Simulation summary

When the Y2GeCl2(0001) surface (R-3m) is calculated with r2SCAN+rVV10, the valence band maximum below the vacuum level is 4.42 eV.